{"compound": "NbCuK2Se4", "space_group": "Fddd, #70", "method": "r2SCAN+rVV10", "highest phonon frequency [cm-1]": 342, "highest longitudinal phonon frequency at gamma [cm-1]": 342, "mean phonon frequency [cm-1]": 136, "Debye temperature of the mean phonon frequency [K]": 261, "widest phonon gap [cm-1]": 70, "zero point energy [meV/atom]": 25.3}
{"compound": "FeNbO3F", "space_group": "P21/m", "method": "r2SCAN+U", "highest phonon frequency [cm-1]": 1005, "highest longitudinal phonon frequency at gamma [cm-1]": 1000, "mean phonon frequency [cm-1]": 338, "Debye temperature of the mean phonon frequency [K]": 649, "widest phonon gap [cm-1]": 84, "zero point energy [meV/atom]": 62.9}
{"compound": "CaGeSeO6", "space_group": "P-31c", "method": "r²SCAN", "highest phonon frequency [cm-1]": 769, "highest longitudinal phonon frequency at gamma [cm-1]": 769, "mean phonon frequency [cm-1]": 427, "Debye temperature of the mean phonon frequency [K]": 819, "widest phonon gap [cm-1]": 36, "zero point energy [meV/atom]": 79.4}
{"compound": "IrInF6", "space_group": "C2/m, #12", "method": "r2SCAN+rVV10", "highest phonon frequency [cm-1]": 690, "highest longitudinal phonon frequency at gamma [cm-1]": 679, "mean phonon frequency [cm-1]": 291, "Debye temperature of the mean phonon frequency [K]": 559, "widest phonon gap [cm-1]": 44, "zero point energy [meV/atom]": 54.2}
{"compound": "Ag3Sn2Ge3P6", "space_group": "I-43m", "method": "r²SCAN", "highest phonon frequency [cm-1]": 375, "highest longitudinal phonon frequency at gamma [cm-1]": 375, "mean phonon frequency [cm-1]": 200, "Debye temperature of the mean phonon frequency [K]": 384, "widest phonon gap [cm-1]": 86, "zero point energy [meV/atom]": 37.2}
{"compound": "TaAlS4", "space_group": "P2/m, #10", "method": "r2SCAN+rVV10", "remark": "has imaginary modes; may be too low, without LO-TO splitting", "highest phonon frequency [cm-1]": 426}
{"compound": "CsCl-type PdSc", "method": "r²SCAN", "highest phonon frequency [cm-1]": 273, "mean phonon frequency [cm-1]": 133, "Debye temperature of the mean phonon frequency [K]": 255, "widest phonon gap [cm-1]": 21, "zero point energy [meV/atom]": 24.7, "isochoric specific heat at 298 K [J/(g K)]": 0.316, "lab value": "Debye temperature = 310 K (CsCl type, calorimetric, extrapolated to 0 K)"}
{"compound": "Ni2ZrMgSb2", "space_group": "I-42d, #122", "method": "r²SCAN", "highest phonon frequency [cm-1]": 267, "highest longitudinal phonon frequency at gamma [cm-1]": 267, "mean phonon frequency [cm-1]": 180, "Debye temperature of the mean phonon frequency [K]": 345, "widest phonon gap [cm-1]": 0, "zero point energy [meV/atom]": 33.5}